Computed values

AlN (space group P6_3mc), ordered substitutional alloy with Ga occupying 1/8 of the Al sites, hexagonal wurtzite, P3m1-symmetric Al7GaN8 simulation cell with no net charge | DFT (r2SCAN) | average lattice parameter a referred to the host unit cell 3.114 Å | average lattice parameter c referred to the host unit cell 5.008 Å | (V_alloy − V_host) per Ga atom 2.1 Å³